DFT results

r2SCAN+rVV10 and r2SCAN run on CuMgInTe₃ (space group Cm) finished: stiffness coefficient c11 = 78.3 GPa, stiffness coefficient c12 = 27.3 GPa, stiffness coefficient c13 = 34.0 GPa, stiffness coefficient c22 = 75.9 GPa, stiffness coefficient c23 = 36.3 GPa, stiffness coefficient c33 = 69.2 GPa
r2SCAN and HSE06 run on ZnMnS₂ (space group P3m1) finished: stiffness coefficient c11 = 101 GPa, stiffness coefficient c12 = 50.3 GPa, stiffness coefficient c13 = 47.7 GPa, stiffness coefficient c33 = 127 GPa, stiffness coefficient c44 = 20.7 GPa, stiffness coefficient c14 = -0.5 GPa
r2SCAN and HSE06 run on Y₃RuO₇ (space group C222₁) finished: stiffness coefficient c44 = 99.4 GPa, stiffness coefficient c55 = 90.2 GPa, stiffness coefficient c66 = 85.2 GPa
DFT-r2SCAN run on KBa₂P₅O₁₅ (space group Pc) finished: stiffness coefficient c44 = 20.0 GPa, stiffness coefficient c55 = 26.2 GPa, stiffness coefficient c66 = 24.3 GPa, stiffness coefficient c15 = 1.8 GPa, stiffness coefficient c25 = 0.0 GPa, stiffness coefficient c35 = 7.3 GPa
DFT-r2SCAN run on BiAl(BO₃)₂ (space group C2) finished: stiffness coefficient c46 = -3.6 GPa
r2SCAN+rVV10 and r2SCAN run on ordered Mg₀.₅Cd₀.₅Se (space group Pmc2₁) finished: stiffness coefficient c44 = 13.4 GPa, stiffness coefficient c55 = 13.4 GPa, stiffness coefficient c66 = 14.5 GPa
r2SCAN+U and HSE06 run on CuNiP2O7 (space group C2) finished: stiffness coefficient c46 = 13.3 GPa
DFT-r2SCAN run on NaP (space group P2₁2₁2₁) finished: stiffness coefficient c44 = 10.4 GPa, stiffness coefficient c55 = 24.6 GPa, stiffness coefficient c66 = 8.7 GPa
DFT-r2SCAN run on CaAg₂GeS₄ (space group I222) finished: stiffness coefficient c11 = 104 GPa, stiffness coefficient c12 = 32.8 GPa, stiffness coefficient c13 = 44.7 GPa, stiffness coefficient c22 = 68.3 GPa, stiffness coefficient c23 = 28.4 GPa, stiffness coefficient c33 = 41.2 GPa
DFT-r2SCAN run on Y₃Si₆N₁₁ (space group P4bm) finished: stiffness coefficient c11 = 274 GPa, stiffness coefficient c12 = 141 GPa, stiffness coefficient c13 = 56.2 GPa, stiffness coefficient c33 = 327 GPa, stiffness coefficient c44 = 91.4 GPa, stiffness coefficient c66 = 143 GPa
DFT-r2SCAN run on Cu₂CdGeTeS₃ (space group Cm) finished: stiffness coefficient c11 = 118 GPa, stiffness coefficient c12 = 36.7 GPa, stiffness coefficient c13 = 55.3 GPa, stiffness coefficient c22 = 111 GPa, stiffness coefficient c23 = 59.4 GPa, stiffness coefficient c33 = 86.8 GPa
r2SCAN+rVV10 and r2SCAN run on Sr₄SbAsO (space group I4mm) finished: stiffness coefficient c11 = 98.4 GPa, stiffness coefficient c12 = 24.9 GPa, stiffness coefficient c13 = 25.4 GPa, stiffness coefficient c33 = 76.7 GPa, stiffness coefficient c44 = 28.9 GPa, stiffness coefficient c66 = 34.8 GPa
DFT-r2SCAN run on Li₈N₂Te (space group I4₁md) finished: stiffness coefficient c11 = 107 GPa, stiffness coefficient c12 = 23.9 GPa, stiffness coefficient c13 = 21.8 GPa, stiffness coefficient c33 = 102 GPa, stiffness coefficient c44 = 37.0 GPa, stiffness coefficient c66 = 41.5 GPa
DFT-r2SCAN run on TlZnAsO4 (space group P21) finished: stiffness coefficient c11 = 66.9 GPa, stiffness coefficient c12 = 27.8 GPa, stiffness coefficient c13 = 36.1 GPa, stiffness coefficient c22 = 85.2 GPa, stiffness coefficient c23 = 27.9 GPa, stiffness coefficient c33 = 50.3 GPa
r2SCAN+rVV10 and r2SCAN run on alpha-CdIn₂Se₄ finished: stiffness coefficient c11 = 51.7 GPa, stiffness coefficient c12 = 36.5 GPa, stiffness coefficient c13 = 28.1 GPa, stiffness coefficient c33 = 46.6 GPa, stiffness coefficient c44 = 22.9 GPa, stiffness coefficient c66 = 30.5 GPa
DFT-r2SCAN run on Be₂Sn₂As₃P (space group C2) finished: stiffness coefficient c46 = -1.4 GPa
r2SCAN+rVV10 and r2SCAN run on ordered Mg₀.₅Zn₀.₅Se (space group Cm) finished: stiffness coefficient c11 = 99.6 GPa, stiffness coefficient c12 = 33.8 GPa, stiffness coefficient c13 = 43.2 GPa, stiffness coefficient c22 = 95.4 GPa, stiffness coefficient c23 = 45.5 GPa, stiffness coefficient c33 = 88.0 GPa
r2SCAN+rVV10 and r2SCAN run on Sr₄SnS₅ (space group I4) finished: stiffness coefficient c16 = -14.7 GPa
DFT-r2SCAN run on KH₂PO₃S (space group Cm) finished: stiffness coefficient c11 = 36.9 GPa, stiffness coefficient c12 = 26.9 GPa, stiffness coefficient c13 = 13.9 GPa, stiffness coefficient c22 = 59.1 GPa, stiffness coefficient c23 = 8.1 GPa, stiffness coefficient c33 = 42.0 GPa
DFT-r2SCAN run on Sr₃LaNb₃O₁₂ (space group R3) finished: stiffness coefficient c11 = 254 GPa, stiffness coefficient c12 = 109 GPa, stiffness coefficient c13 = 74.5 GPa, stiffness coefficient c33 = 170 GPa, stiffness coefficient c44 = 58.6 GPa, stiffness coefficient c14 = 18.4 GPa
DFT-r2SCAN run on γ-Cd(OH)₂ finished: stiffness coefficient c44 = 21.9 GPa, stiffness coefficient c55 = 28.9 GPa, stiffness coefficient c66 = 23.4 GPa, stiffness coefficient c15 = 4.6 GPa, stiffness coefficient c25 = 1.0 GPa, stiffness coefficient c35 = -12.2 GPa
DFT-r2SCAN run on monoclinic Ga₂S₃ (space group Cc) finished: stiffness coefficient c44 = 27.2 GPa, stiffness coefficient c55 = 26.3 GPa, stiffness coefficient c66 = 23.4 GPa, stiffness coefficient c15 = -4.6 GPa, stiffness coefficient c25 = -0.4 GPa, stiffness coefficient c35 = -6.5 GPa
DFT-r2SCAN run on SrTi2O5 (space group C2) finished: stiffness coefficient c44 = 100 GPa, stiffness coefficient c55 = 57.2 GPa, stiffness coefficient c66 = 78.2 GPa, stiffness coefficient c15 = 0.4 GPa, stiffness coefficient c25 = -10.2 GPa, stiffness coefficient c35 = -7.0 GPa
DFT-r2SCAN run on Na₂S₄O₆·2H₂O (space group C2) finished: stiffness coefficient c44 = 9.0 GPa, stiffness coefficient c55 = 13.6 GPa, stiffness coefficient c66 = 7.6 GPa, stiffness coefficient c15 = -11.9 GPa, stiffness coefficient c25 = -1.2 GPa, stiffness coefficient c35 = -7.4 GPa